Simulation summary

When the second transition state in the aqueous cleavage of the Si-Si bond of SiH(SiH3)2-SiH3 (a cluster model of silicon) by water (3 further explicit waters, in pure water, direct path with no adduct; at this point: 2 H transfers) is calculated with B3LYP-D4/C-PCM, the Si-Si distance (bond to the leaving group) is 3.983 Å and the magnitude of the imaginary frequency is 859 cm-1. We ran B3LYP-D4/C-PCM on the third transition state in the aqueous cleavage of the Si-Si bond of SiH2(OH)-SiH(SiH3)2 (a cluster model of silicon) by HF (3 further explicit waters, etchant at 1 mol/L, associative path; at this point: 3 H transfers) and found that its Si-Si distance (bond to the leaving group) is 4.169 Å and its magnitude of the imaginary frequency is 745 cm-1. When the first intermediate in the aqueous cleavage of the Si-Si bond of SiH(OSiH3)(SiH3)-SiH3 (a cluster model of silicon's native oxide) by HF2⁻ (3 further explicit waters, etchant at 1 mol/L, associative path; at this point: adduct) is calculated with B3LYP-D4/C-PCM, the Si-Si distance (bond to the leaving group) is 2.352 Å, the Si-F distance (new bond) is 1.916 Å and the angle between the new bond and the bond to the leaving group is 84 degrees. When the second transition state in the aqueous cleavage of the Si-Si bond of Si(OH)-Si under the dimer of a nine-atom cage cut from Si(100) and capped with H (a cluster model of silicon) by F⁻ (3 further explicit waters, etchant at 1 mol/L, associative path; at this point: Si-Si breaks) is calculated with B3LYP-D4/C-PCM, the Si-Si distance (bond to the leaving group) is 3.454 Å and the magnitude of the imaginary frequency is 63 cm-1. When the third intermediate in the aqueous cleavage of the Si-Si bond of SiF-Si under the dimer of a nine-atom cage cut from Si(100) and capped with H (a cluster model of silicon) by F⁻ (3 further explicit waters, etchant at 1 mol/L, associative path; at this point: with the bond broken and a new group on the center) is calculated with B3LYP-D4/C-PCM, the Si-Si distance (bond to the leaving group) is 4.807 Å, the Si-O distance (new bond) is 2.045 Å and the angle between the new bond and the bond to the leaving group is 34 degrees. We ran B3LYP-D4/C-PCM on the first transition state in the aqueous cleavage of the Si-Si bond of Si(SiH3)2(OH)-SiH3 (a cluster model of silicon) by HF with acetic acid (3 further explicit waters, etchant at 1 mol/L, its parts already together, associative path; at this point: Si-F forms) and found that its Si-Si distance (bond to the leaving group) is 2.395 Å, its magnitude of the imaginary frequency is 110 cm-1, its Si-F distance (forming bond) is 2.124 Å and its angle between the forming bond and the bond to the leaving group is 174 degrees. We ran B3LYP-D4/C-PCM on the third transition state in the aqueous cleavage of the Si-Si bond of SiH(GeH3)2-SiH3 (a cluster model of SiGe) by OH⁻ (3 further explicit waters, etchant at 1 mol/L, associative path; at this point: H transfer) and found that its Si-Si distance (bond to the leaving group) is 4.045 Å and its magnitude of the imaginary frequency is 792 cm-1. We ran B3LYP-D4/C-PCM on the intermediate in the aqueous oxidation of the Si-Si bond of SiF-Si at a corner of a ten-atom cage cut from silicon and capped with H, as on a (111) face (a cluster model of silicon) by H2O2 (3 further explicit waters, etchant at 1 mol/L, multistep oxidation; at this point: adduct) and found that its Si-Si distance (bond to the leaving group) is 2.464 Å, its Si-O distance (new bond) is 1.760 Å and its angle between the new bond and the bond to the leaving group is 78 degrees. When the homogeneous gas reaction MoO2F2 + Si2H6 → Mo(SiH3O)2F2 (addition route) is calculated with ωB97X-D3(BJ), the Si-Si distance (broken bond, in the product) is 5.18 Å, the Si-Si Mayer bond order (broken bond, in the product) is 0.00, the Si-O distance (shorter new bond in the product) is 1.66 Å, the Si-O Mayer bond order (shorter new bond in the product) is 1.00, the Si-O distance (longer new bond in the product) is 1.67 Å and the Si-O Mayer bond order (longer new bond in the product) is 1.00. We ran B3LYP-D4/C-PCM on the third transition state in the aqueous cleavage of the Si-Si bond of Si(OH)F-Si on an edge of a ten-atom cage cut from silicon and capped with H, as on a (100) face (a cluster model of silicon) by HF (3 further explicit waters, etchant at 1 mol/L, associative path; at this point: 2 H transfers) and found that its Si-Si distance (bond to the leaving group) is 4.173 Å and its magnitude of the imaginary frequency is 668 cm-1. We ran B3LYP-D4/C-PCM on the first transition state in the aqueous cleavage of the Si-Si bond of Si(OH)3-SiH3 (a cluster model of silicon) by F⁻ (no further explicit waters, etchant at 1 mol/L, associative path; at this point: Si-F forms) and found that its Si-Si distance (bond to the leaving group) is 2.334 Å, its magnitude of the imaginary frequency is 84 cm-1, its Si-F distance (forming bond) is 2.485 Å and its angle between the forming bond and the bond to the leaving group is 75 degrees. We ran B3LYP-D4/C-PCM on the first transition state in the aqueous cleavage of the Si-Si bond of SiH(SiH3)(OH)-SiH3 (a cluster model of silicon) by F⁻ (3 further explicit waters, etchant at 1 mol/L, associative path; at this point: Si-F forms) and found that its Si-Si distance (bond to the leaving group) is 2.349 Å, its magnitude of the imaginary frequency is 86 cm-1, its Si-F distance (forming bond) is 2.118 Å and its angle between the forming bond and the bond to the leaving group is 81 degrees.